{"compound": "tetragonal (P42/nmc) phase of Hf0.25Zr0.75O2 doped with Mg on 3.12% of cation sites, with 1.56% of the O sites vacant for charge compensation", "system": "stress-free, one quasi-random Zr24Hf7MgO63 cell", "method": "r2SCAN+rVV10", "effective coordination number (ECN) of Mg": 4.9, "d_mean(Mg), bond length [Å]": 2.091, "effective coordination number (ECN) of Zr": 6.7, "d_mean(Zr), bond length [Å]": 2.154, "effective coordination number (ECN) of Hf": 6.7, "d_mean(Hf), bond length [Å]": 2.141}